Computed values

Q: What does r²SCAN give for barium platinum copper antimonide (Ba2PtCuSb2) (space group #187)?
A: The volume is 29.6 A^3/atom.

Task: estimate the r²SCAN result for cesium scandium selenide (CsScSe2) (space group #160).
Answer: E_f -1.83 eV per atom

Q: What does PBE0+SOC give for calcium thorium sulfide (Ca2ThS4) (space group #65) (uniaxially strained by -4.5% along [001], zero transverse strain)?
A: The theoretical direct gap Eg,dir is 4.043 eV.

Task: estimate the r²SCAN result for K4H2ClBr (space group P2/m) (+3% biaxial strain in the (001) plane).
Answer: volume 29.5 A^3/atom

Task: estimate the r2SCAN+D3(BJ) result for VPt2S5Se (space group P3m1).
Answer: ρ 6.598 g/cm^3, average nearest-neighbour interatomic distance 2.395 Å, a 3.494 Å, unit cell dimension c 16.20 Å and mean bond length between the V site and its 6 nearest neighbours 2.462 Å

Task: estimate the vdW-DF2 result for the Y-Au-Zn compound Y4Au3Zn (space group #123).
Answer: E_f -0.77 eV per atom

Task: estimate the DFT-LDA result for half-Heusler NbIrGe (space group F-43m).
Answer: min. optical phonon freq. at Γ (imag. as negative) 204.2 1/cm

Task: estimate the GGA-PBEsol result for the Rh-Cu-Al compound RhCu2Al4 (space group #65).
Answer: θD from the mean sound velocity 530.1 K

Q: What does r²SCAN give for francium scandium telluride (FrScTe2) (space group #194)?
A: The effective mass of electrons is 0.60 m₀.

Task: estimate the PET-OMAD-S (machine-learned potential) result for CuAgGa2Se4 (space group I-4).
Answer: transverse acoustic velocity vT in polycrystalline form 1.944 km/s and θD from the mean sound velocity 229.1 K

Task: estimate the GGA-PBEsol result for TbRu2B2 (space group I4/mmm).
Answer: electronic DOS in a window of about ±0.2 eV centered on the Fermi energy 1.658 states/eV per atom, spin polarization near EF -65.23 % and highest spin magnetic moment among all atomic sites 5.954 μB

Q: What does GGA-PBEsol give for Hg2Zn2Se3S (space group #5)?
A: The bulk modulus K is 60 GPa.